DFT results

## monoclinic BaTiNb₂O₈ (C2/m, #12)
r2SCAN shifted to the HSE06 gap results
refractive index in the long-wavelength limit: 1.94
high-frequency dielectric constant: 3.77
RI at 589 nm: 1.99
optical birefringence (λ → ∞): 0.041
Δn(589 nm): 0.039
V-number: 28

## Cs2RbSnSb2 (Ibam)
r2SCAN+rVV10 results
400–700 nm absorption cross section per volume of a sphere in water in the small-particle limit: 12 μm²/μm³
700–1350 nm absorption cross section per volume of a sphere in water in the small-particle limit: 4.4 μm²/μm³

## orthorhombic Sc₂PuS₄ (Cmcm, #63)
DFT-r2SCAN results
mean Bader atomic volume of scandium: 10.3 Å3
mean Bader atomic volume of plutonium: 20.7 Å3
mean Bader atomic volume of sulfur: 26.0 Å3

## TiTaFeRu (F-43m)
DFT-r2SCAN results
maximum integrated spin magnetization within an atomic sphere: 1.71 μ_B

## tetragonal YSc₂Rh₃ (P4/mmm, #123)
DFT-r2SCAN results
yttrium 4d occupation number per atom: 2.1
centroid of the occupied Y 4d PDOS (E_F = 0): -2.66 eV
scandium 3d occupation number per atom: 1.7
centroid of the occupied Sc 3d PDOS (E_F = 0): -2.66 eV
rhodium 4d occupation number per atom: 8.4
centroid of the occupied Rh 4d PDOS (E_F = 0): -2.77 eV

## CoNi2Ga6 (P-3m1)
DFT-r2SCAN results
gallium 4p occupation number per atom: 2.1
centroid of the occupied Ga 4p PDOS (E_F = 0): -3.80 eV

## tetragonal Ta₄WRh (P4/mmm, #123)
DFT-r2SCAN results
modulus of rigidity: 74.0 GPa
tensile modulus: 201 GPa
Poisson's ratio (μ): 0.36
D_calc: 16.6 g cm⁻³
bulk modulus of elasticity: 239 GPa
A^U: 0.27

## monoclinic SrPt₂SnBi (P2₁/m, #11), 119Sn Mössbauer resonance
r2SCAN+rVV10 results
isomer shift (IS) at the Sn site relative to CaSnO₃ or SnO₂: 1.63 mm/s
Mössbauer quadrupole splitting of tin: 0.58 mm/s
tin electric field gradient (V_zz): -6.81 ×10²¹ V/m²
(V_xx − V_yy)/V_zz at the Sn site: 0.44

## trigonal CaMg₃Al₈ (P3m1, #156)
DFT-r2SCAN results
real part of the relative permittivity at 633 nm: -27
imaginary permittivity ε″ at 633 nm: 27

## monoclinic TiFe₂Pt₈ (C2/m, #12)
DFT-r2SCAN results
incompressibility: 236 GPa

## orthorhombic Mg₂NiPdAs₂ (Ibam, #72)
DFT-r2SCAN results
arsenic 4p occupation number per atom: 4.3
centroid of the occupied As 4p PDOS (E_F = 0): -3.84 eV

## monoclinic Pb₄MnSb₃O₁₃ (Cm, #8)
r2SCAN+U results
formation energy relative to the convex hull: 0.0 meV/atom
D_calc: 8.32 g cm⁻³
ΔH_f (incl. SOC): -1.584 eV per atom

## monoclinic GdP₅ (P2₁/m, #11)
DFT-r2SCAN results
electron band mass: 0.53 m_0

## C34H28Cl4Cu2N2O8 (P-1)
r2SCAN+rVV10 results
incompressibility: 12 GPa

## Heusler Ni₂ZrAl
DFT-r2SCAN results
lightness (L*): 73
colour parameter a*: -1
CIELAB b* (+ yellow, − blue): 0.00
chroma in the CIE L*a*b* colour space: 1

## orthorhombic CsK₂RhCl₆ (Pmmn, #59)
r2SCAN+rVV10 results
nearest-neighbour bond length d(Rh–Cl): 2.34 Å
nearest-neighbour bond length d(K–Cl): 3.07 Å
nearest-neighbour bond length d(Cs–Cl): 3.33 Å